Y2FePt4Ge3 (space group P-4m2) was studied in r2SCAN meta-GGA, where its V_zz at the Y nucleus equals -2.46 ×10²¹ V/m², its EFG asymmetry parameter η at the Y site equals 0.94, its V_zz at the Fe nucleus equals -2.15 ×10²¹ V/m² and its EFG asymmetry parameter η at the Fe site equals 0.00. Within r2SCAN meta-GGA, YPd4P2 (space group No. 65) is found to have a V_zz at the Y nucleus of -5.61 ×10²¹ V/m², an EFG asymmetry parameter η at the Y site of 0.32, a V_zz at the P nucleus of 4.93 ×10²¹ V/m² and an EFG asymmetry parameter η at the P site of 0.07. Within r2SCAN meta-GGA, V5Si3N (space group P63/mcm) is found to have a V_zz at the Si nucleus of -4.16 ×10²¹ V/m², an EFG asymmetry parameter η at the Si site of 0.98, a V_zz at the N nucleus of -1.11 ×10²¹ V/m², an EFG asymmetry parameter η at the N site of 0.00, an absolute value of the nuclear quadrupole coupling constant of nitrogen of 0.547 MHz and a highest N NQR frequency of 0.411 MHz. Within r2SCAN meta-GGA, AgInGa2 (space group No. 11) is found to have a V_zz at the Ag nucleus of 1.06 ×10²¹ V/m², an EFG asymmetry parameter η at the Ag site of 0.55, a V_zz at the In nucleus of -10.8 ×10²¹ V/m², an EFG asymmetry parameter η at the In site of 0.79, an absolute value of the nuclear quadrupole coupling constant of indium of 201 MHz and a highest In NQR frequency of 31.7 MHz. Within r²SCAN+rVV10, C2H30MgO18S2 (space group R-3) is found to have a V_zz at the Mg nucleus of -0.14 ×10²¹ V/m², an EFG asymmetry parameter η at the Mg site of 0.00, an absolute value of the nuclear quadrupole coupling constant of magnesium of 0.671 MHz, a highest Mg NQR frequency of 0.201 MHz, a V_zz at the C nucleus of 2.00 ×10²¹ V/m² and an EFG asymmetry parameter η at the C site of 0.00. Within r2SCAN meta-GGA, Y2Ni2Ga (space group No. 65) is found to have a V_zz at the Y nucleus of -2.41 ×10²¹ V/m², an EFG asymmetry parameter η at the Y site of 0.43, a V_zz at the Ni nucleus of 5.30 ×10²¹ V/m², an EFG asymmetry parameter η at the Ni site of 0.79, an absolute value of the nuclear quadrupole coupling constant of nickel of 20.8 MHz and a highest Ni NQR frequency of 11.4 MHz. beta-ferric phosphate was studied in r²SCAN+U, where its V_zz at the Fe nucleus equals 3.80 ×10²¹ V/m², its EFG asymmetry parameter η at the Fe site equals 0.50, its V_zz at the P nucleus equals 0.37 ×10²¹ V/m², its EFG asymmetry parameter η at the P site equals 0.75, its V_zz at the O nucleus equals 10.4 ×10²¹ V/m² and its EFG asymmetry parameter η at the O site equals 0.06. CsTl2PuBr6 (space group P21/c) was studied in r²SCAN+U, where its V_zz at the Cs nucleus equals -5.99 ×10²¹ V/m², its EFG asymmetry parameter η at the Cs site equals 0.43, its absolute value of the nuclear quadrupole coupling constant of cesium equals 0.497 MHz, its highest Cs NQR frequency equals 0.104 MHz, its V_zz at the Tl nucleus equals 3.62 ×10²¹ V/m² and its EFG asymmetry parameter η at the Tl site equals 0.33. Y5MgAu6 (space group No. 71) was studied in r2SCAN meta-GGA, where its V_zz at the Mg nucleus equals 0.06 ×10²¹ V/m², its EFG asymmetry parameter η at the Mg site equals 0.38, its absolute value of the nuclear quadrupole coupling constant of magnesium equals 0.265 MHz and its highest Mg NQR frequency equals 0.077 MHz. C17H12N2O (space group No. 2) was studied in r²SCAN+rVV10, where its V_zz at the O nucleus equals 16.4 ×10²¹ V/m², its EFG asymmetry parameter η at the O site equals 0.53, its absolute value of the nuclear quadrupole coupling constant of oxygen equals 10.1 MHz and its highest O NQR frequency equals 2.90 MHz. Within r2SCAN meta-GGA, LaAgIn (space group No. 187) is found to have a V_zz at the In nucleus of 14.9 ×10²¹ V/m², an EFG asymmetry parameter η at the In site of 0.00, an absolute value of the nuclear quadrupole coupling constant of indium of 278 MHz and a highest In NQR frequency of 46.3 MHz. Within r2SCAN meta-GGA, BiTi4N2S (space group No. 187) is found to have a V_zz at the Bi nucleus of -54.4 ×10²¹ V/m², an EFG asymmetry parameter η at the Bi site of 0.00, an absolute value of the nuclear quadrupole coupling constant of bismuth of 555 MHz, a highest Bi NQR frequency of 92.5 MHz, a V_zz at the N nucleus of -0.26 ×10²¹ V/m² and an EFG asymmetry parameter η at the N site of 0.00.